Computed values

tetragonal Hf3CN2(110) surface in I4/mmm, 11.4 Å thin film | rev-vdW-DF2 (remark: doubtful: it includes the strain energy of another functional's geometry) | E_surf: 2.01 J/m²
B1 strontium monotelluride(110) surface, 7.0 Å thin film | PET-OMat-S (machine-learned potential) | E_surf: 0.60 J/m²
AuCu3-type Sn3Y(111) surface in Pm-3m, 10.7 Å thin film | WC (remark: doubtful: it includes the strain energy of another functional's geometry) | E_surf: 0.53 J/m²
trigonal AlIn2P2Sb(11-20) surface in P-3m1, 3.8 Å thin film | r2SCAN meta-GGA | E_surf: 0.41 J/m²
CoNiCu in Imm2, (110) surface, 10.1 Å film | EAM (force field) | E_surf: 1.73 J/m²
SnSi3C4 in R3m, (11-20) surface, 6.4 Å film | DFT (PBE) | E_surf: 2.07 J/m²
TaNb in Cmmm, (010) surface, 18.5 Å film | r2SCAN meta-GGA | E_surf: 2.39 J/m²
monoclinic In3Sc2YN6(100) surface in C2/m, 13.9 Å thin film | r2SCAN meta-GGA | E_surf: 1.26 J/m²
orthorhombic Ta2O5 (ditantalum pentoxide) in Cmmm, (110) face, 3.7 Å thin film | optB88-vdW | E_surf: 0.80 J/m²
InSb in Pmmn, (010) surface, 6.1 Å film | optB86b-vdW (remark: doubtful: it includes the strain energy of another functional's geometry) | E_surf: 0.47 J/m²
rhombohedral Pb5S3SeTe(11-20) surface in R3m, 8.6 Å thin film | MACE-MPA-0 (machine-learned potential) | E_surf: 0.19 J/m²
monoclinic Ni2PAs(010) surface in C2/m, 7.0 Å thin film | DFT (PBEsol) | E_surf: 1.17 J/m²
NaCl-type stannous selenide(110) surface, 6.4 Å thin film | DFT (PBE) (remark: doubtful: it includes the strain energy of another functional's geometry) | E_surf: 0.51 J/m²
MgNi2Sn in Fm-3m, (110) surface, 6.6 Å film | MACE-MPA-0 (machine-learned potential) | E_surf: 1.02 J/m²
monoclinic Sn2Ge2C(010) surface in Cm, 3.9 Å thin film | r2SCAN meta-GGA (remark: doubtful: it includes the strain energy of another functional's geometry) | E_surf: 0.48 J/m²
hexagonal TiAl (titanium monoaluminide) in P-6m2, (11-20) face, 8.5 Å thin film | MEAM (force field) | E_surf: 1.79 J/m²